Computed values

Calculations on Rb2LiSb (space group Cmcm) with hybrid DFT (HSE06) yield a theoretical energy gap of 1.30 eV.
Calculations on Hf2Ni3CuAl2 (space group P3m1) with HSE12s yield a theoretical energy gap of 0.00 eV.
Calculations on a (100) slab of Mn5Ge (space group Cmmm) (3.7 Å film) with hybrid DFT (HSE06) yield a theoretical energy gap of 0.00 eV.
With hybrid DFT (HSE06), we obtain for CaPb2SnS4 (space group P2/m) a theoretical energy gap of 0.54 eV.
Calculations on a (010) slab of YO2 (space group C2/m) (5.6 Å film) with hybrid DFT (HSE06) yield a theoretical energy gap of 3.46 eV.
Calculations on AgZn4 (space group I4/m) with DFT (LDA) yield a theoretical energy gap of 0.00 eV.
With hybrid DFT (HSE06), we obtain for the (100) surface of La2NBi (space group P4/nmm) (9.5 Å film) a theoretical energy gap of 0.88 eV.
With HSE06+D3, we obtain for a sheet of MgI2 (space group P3m1) (2 layers) a theoretical energy gap of 4.54 eV.
Calculations on the (110) surface of PdNi3B2 (space group Fmm2) (7.5 Å film) with hybrid DFT (HSE06) yield a theoretical energy gap of 0.00 eV.
With optB88-vdW, we obtain for a (100) slab of SnHg3S4 (space group I-42m) (6.0 Å film) a theoretical energy gap of 1.65 eV.
Calculations on the (11-20) surface of AuSn2Bi (space group R3m) (8.5 Å film) with DFT (r2SCAN) yield a theoretical energy gap of 0.00 eV.
With hybrid DFT (HSE06), we obtain for a (001) slab of TaNb2Ge6 (space group C222) (6.7 Å film) a theoretical energy gap of 0.00 eV.
With HSEsol, we obtain for MnZnF4 (space group P2_1/c) (remark: not the ground state) a theoretical energy gap of 3.43 eV.
Calculations on Ti5NbZn6 (space group Immm) with hybrid DFT (HSE06) yield a theoretical energy gap of 0.00 eV.
With DFT (PBEsol), we obtain for a (110) slab of VPdAu (space group I4mm) (7.8 Å film) a theoretical energy gap of 0.00 eV.
Calculations on the (11-20) surface of ZrNbW2N4 (space group P-6m2) (7.3 Å film) with hybrid DFT (HSE06) yield a theoretical energy gap of 0.00 eV.
With HISS+SOC, we obtain for a (001) slab of Lu2ZrO5 (space group Cmcm) (5.4 Å film) a theoretical energy gap of 4.58 eV.
Calculations on a (10-10) slab of Mg3Pd2Ag3 (space group P-62m) (12.6 Å film) with hybrid DFT (HSE06) yield a theoretical energy gap of 0.00 eV.
With DFT (r2SCAN), we obtain for a (110) slab of Fe2NiGa inverse Heusler alloy (6.0 Å film) a theoretical energy gap of 0.00 eV.
Calculations on a (001) slab of YScPd (space group Pnma) (4.2 Å film) with hybrid DFT (HSE06) yield a theoretical energy gap of 0.00 eV.
Calculations on a sheet of In2Si2TeS5 with GW (G0W0@r2SCAN) yield a theoretical energy gap of 3.32 eV.
Calculations on RuWO5 (space group Pmma) with hybrid DFT (HSE06) yield a theoretical energy gap of 0.00 eV.
With DFT (r2SCAN), we obtain for YSi (yttrium monosilicide) (space group Cmcm) a theoretical energy gap of 0.00 eV.
With hybrid DFT (HSE06), we obtain for a (110) slab of Hf2PdCu (space group P4/mmm) (9.2 Å film) a theoretical energy gap of 0.00 eV.